Simulation summary

MoMgSr2O6 (space group Fm-3m, cubic)
functional: DFT-r2SCAN
CBM effective mass: 1.20 m0

Ag2IrMg8 (space group C2/m, monoclinic)
functional: DFT-r2SCAN
lightness (L*): 85
a*: -3
CIELAB b*: -1
chroma in the CIE L*a*b* colour space: 4

PdMo5V6 (space group Immm, orthorhombic)
functional: DFT-r2SCAN
elastic tensor component C11: 348 GPa
elastic tensor component C12: 144 GPa
elastic tensor component C13: 205 GPa
elastic tensor component C22: 413 GPa
elastic tensor component C23: 143 GPa
elastic tensor component C33: 353 GPa

Cu4Pd8Ca (space group I4/mmm, tetragonal)
functional: DFT-r2SCAN
mean atomic volume: 14.9 Å^3/atom

ZnPd3Ti2 (space group P4mm, tetragonal)
functional: DFT-r2SCAN
elastic tensor component C11: 189 GPa
elastic tensor component C12: 176 GPa
elastic tensor component C13: 124 GPa
elastic tensor component C33: 268 GPa
elastic tensor component C44: 68.9 GPa
elastic tensor component C66: 115 GPa

C11H15ClN4 (space group P21)
functional: r2SCAN+rVV10
average Bader charge of C: 0.42 e
average Bader charge of H: 0.10 e
average Bader charge of N: -1.34 e
average Bader charge of Cl: -0.79 e

LiGd2FeO6 (space group R-3)
functional: r2SCAN+U
m*_DOS (electrons): 7.5 m0
electron effective density of states (Nc) at 300 K: 5.1e+20 per cm³
spacing of the two lowest conduction bands in the spin channel of the CBM: 0.04 eV
effective mass of holes: 1.5 m0
m*_DOS,h: 1.8 m0
valence band effective density of states N_v at 300 K: 6e+19 per cm³

MnLaO4 (space group I41/amd, tetragonal)
functional: DFT-HSE06
calculated minimum vertical gap between the valence and conduction bands: 3.22 eV

Ba8IrPd3 (space group C222)
functional: DFT-r2SCAN
mean atomic volume: 45.3 Å^3/atom

MnBaF4 (space group I41/amd, tetragonal)
functional: r2SCAN+U shifted to the HSE06 gap
n(E ⊥ c) at 589 nm: 1.43
refractive index at 589 nm for light polarized along c: 1.46
lab value: MnBaF4 (Cmc21): refractive index = 1.502 (middle principal value), refractive index = 1.489 (least principal value)

In5LaSr4 (space group P4/mmm, tetragonal)
functional: DFT-r2SCAN
Sr 4d PDOS at E_F (states/eV/Sr atom): 0.34
La 5d PDOS at E_F (states/eV/La atom): 0.57
La 4f PDOS at E_F (states/eV/La atom): 0.079
In 5s PDOS at E_F (states/eV/In atom): 0.040
In 5p PDOS at E_F (states/eV/In atom): 0.48

SiO2 (space group C2/m, monoclinic)
functional: DFT-HSE06
calculated VBM–CBM gap: 7.35 eV
lab value: SiO2 (phase not stated): band gap = 9.1 eV (298 K)

RhCr5 (space group P4/mmm, tetragonal)
functional: DFT-r2SCAN
absorption cross section per unit volume of a small sphere in water from 400 to 700 nm: 9.4 μm²/μm³
absorption cross section per unit volume of a small sphere in water from 700 to 1350 nm: 3.2 μm²/μm³

PtLa6P2S3 (space group C2/m, monoclinic)
functional: r2SCAN+rVV10
band center ε_3p − E_F of occupied P states: -2.47 eV
3p-projected electron count per S site in the occupied bands: 4.5
band center ε_3p − E_F of occupied S states: -4.32 eV

RuPbAg2Br8 (space group P2/m, monoclinic)
functional: r2SCAN+rVV10
main component V_zz of the EFG tensor at Ag: -1.70 ×10²¹ V/m²
asymmetry parameter of the electric field gradient at Ag: 0.67
main component V_zz of the EFG tensor at Pb: 15.4 ×10²¹ V/m²
asymmetry parameter of the electric field gradient at Pb: 0.21
main component V_zz of the EFG tensor at Ru: 9.23 ×10²¹ V/m²
asymmetry parameter of the electric field gradient at Ru: 0.59

FeCo2Rh9 (space group P4/mmm)
functional: DFT-r2SCAN
magnetization: 0.87 T
electron spin polarisation at ε_F: -30 %

Fe3P4O14 (space group P1, triclinic)
functional: r2SCAN+U
depth of the other spin channel's band edge below the valence band maximum: 1.43 eV
spin splitting between the conduction band edges: 0.07 eV

AlTi4MgN2 (space group P-6m2, hexagonal)
functional: DFT-r2SCAN
Re ε_r at 633 nm wavelength: 4.0
imaginary part of the relative permittivity at 633 nm: 17

Mg3SeO6 (space group R-3, rhombohedral)
functional: DFT-r2SCAN
shortest Se–O distance: 1.80 Å
shortest Mg–O distance: 2.03 Å

antiperovskite InCe3C
functional: DFT-r2SCAN
intraband plasma frequency: 1.88 eV
root-mean-square Fermi velocity: 1.95 ×10⁵ m/s
λ × ρ_0: 32.4 ×10⁻¹⁶ Ω m²
spin polarisation of the current: -32 %

HfMnAl2 (space group Cmcm)
functional: DFT-r2SCAN
Fermi-level density of states g(E_F) in the presence of SOC: 0.27 per eV per atom
cohesion energy calculated with SO coupling: 4.47 eV/atom

In2CaAs2 (space group P63/mmc, hexagonal)
functional: r2SCAN+rVV10
shear modulus: 34.6 GPa
tensile modulus: 86.0 GPa
Poisson's ratio σ: 0.24
D_calc: 5.27 g/cm3
modulus of hydrostatic compression: 55.3 GPa
A^U: 0.05

SnPd4Sc (space group C2/m, monoclinic)
functional: DFT-r2SCAN
Sc 3d PDOS at E_F (states/eV/Sc atom): 0.42
Pd 4d PDOS at E_F (states/eV/Pd atom): 0.24
Sn 5s PDOS at E_F (states/eV/Sn atom): 0.095
Sn 5p PDOS at E_F (states/eV/Sn atom): 0.54

Pd3Au (space group I4/mmm)
functional: DFT-r2SCAN
site-resolved magnetic moment (Au): 0.04 Bohr magnetons

AuPtBaSb2 (space group P21/m, monoclinic)
functional: r2SCAN+rVV10
average imaginary part of the interband relative permittivity (800–2500 nm): 27

CaRb2I2Br2 (space group I4/mmm, tetragonal)
functional: r2SCAN shifted to the HSE06 gap + SOC
n(E ⊥ c) at 589 nm: 1.78
refractive index at 589 nm for light polarized along c: 1.81

BaSr2Ag9 (space group R-3m)
functional: DFT-r2SCAN
lightness (L*): 89
a*: 0.00
CIELAB b*: 6
chroma in the CIE L*a*b* colour space: 6

C6H8N4O2 (space group P21/c, monoclinic)
functional: r2SCAN+rVV10
shear modulus: 18.4 GPa
tensile modulus: 45.7 GPa
Poisson's ratio σ: 0.24
D_calc: 1.81 g/cm3
modulus of hydrostatic compression: 24.7 GPa
A^U: 2.3

Ga2IrHf2 (space group P4/mnc, tetragonal)
functional: DFT-r2SCAN
Ga–Ga nearest-neighbor distance: 2.48 Å
shortest Ir–Ga distance: 2.59 Å
shortest Hf–Ga distance: 2.68 Å

YTlTe2 (space group R-3m, rhombohedral)
functional: r2SCAN+rVV10
electron mass m* in the basal (ab) plane: 0.42 m0
electron effective mass along the c axis: 5.4 m0

Mo2MnMgN4 (space group P2/c, monoclinic)
functional: r2SCAN shifted to the HSE06 gap
RI (long-wavelength limit): 3.43
electronic part of the relative permittivity (ε_el): 11.7
refractive index n (λ = 589 nm): 3.94
long-wavelength birefringence: 0.475
birefringence at 589 nm: 0.589
photon energy at which the direct absorption coefficient reaches 1 μm⁻¹: 1.90 eV

TiLiCsS3 (space group Cmcm, orthorhombic)
functional: DFT-r2SCAN
average Bader charge of Cs: 0.81 e
average Bader charge of Li: 0.90 e
average Bader charge of Ti: 1.84 e
average Bader charge of S: -1.18 e